| Crystal | Space group | Case | Functional | Remark | Result |
|---|---|---|---|---|---|
| WSSe | P-3m1 | 2D sheet, 2-layer-thick film | LDA (VWN) | - | hole mass (harmonic mean over directions) 0.726 m_e |
| SnSi2O6 | C222 | - | PBE | doubtful | hole mass (harmonic mean over directions) 1.989 m_e |
| Ge2SeTe | Cm | - | GLLB-SC | doubtful | hole mass (harmonic mean over directions) 0.255 m_e |
| Sc2GeSiO7 | Cm | - | PBE | doubtful | hole mass (harmonic mean over directions) 3.062 m_e |
| ordered SrTe0.25Se0.75 | Pm-3m | - | rSCAN | - | hole mass (harmonic mean over directions) 0.418 m_e |
| AlInGa2O6 (aluminum indium gallium oxide) | R3 | - | PBEsol | - | hole mass (harmonic mean over directions) 1.614 m_e; energy of mixing from InGaO3 and AlGaO3 in the R32 structure 2.997 meV/atom |
| InGaAl2O6 (indium gallium aluminum oxide) | Cm | - | vdW-DF-C09 | - | hole mass (harmonic mean over directions) 2.323 m_e |
| Al10InGaN12 | C2/m | - | PBEsol | - | hole mass (harmonic mean over directions) 0.748 m_e; shear modulus (Hill average) 194.7 GPa; Young's modulus (Hill average) 463.7 GPa; highest zone-centre vibration of the computed cell 783.8 cm⁻¹; energy of mixing from Al5InN6 and Al5GaN6 in the C2/m structure 5.577 meV/atom |
| Ga3SeS2 | C2/m | - | PBE+D3(BJ) | - | hole mass (harmonic mean over directions) 0.327 m_e; shear modulus (Hill average) 19.97 GPa; Young's modulus (Hill average) 49.78 GPa |
| Al3As2PO12 | C2 | - | revPBE+D3(BJ) | doubtful | hole mass (harmonic mean over directions) 9.274 m_e |
| ordered Sn0.5Ge0.5S | Pmc21 | - | r2SCAN+rVV10 | - | hole mass (harmonic mean over directions) 0.599 m_e |
| HfNiSi (hafnium nickel silicide) | F-43m | - | PBE | - | hole mass (harmonic mean over directions) 0.676 m_e |